DFT results

According to harmonic transition-state theory on optB88-vdW//rev-vdW-DF2, the reaction Rh(Cp)* → Rh(cyclo[CCHCHCHCH])* + H* on Rh(100) (remark: the same calculation in rev-vdW-DF2 missed its lab check on barriers) has a log10 of the rate constant of the forward reaction in s⁻¹ at 200 °C of 4.0, a log10 of the rate constant of the forward reaction in s⁻¹ at 300 °C of 5.4 and a log10 of the rate constant of the forward reaction in s⁻¹ at 400 °C of 6.4.